DFT results

[TASK] substitutional C on the O site near the amorphous Al₂O₃/bixbyite In₂O₃(001) interface, 0.4 Å deep in a-Al₂O₃, measured from interface 1 (remark: one site in one model; one charge is only metastable; includes a wider rearrangement of the stack; the same calculation in HSE06 missed its lab check): transition level above valence band of bixbyite In2O3 (+1/0) = 2.88 eV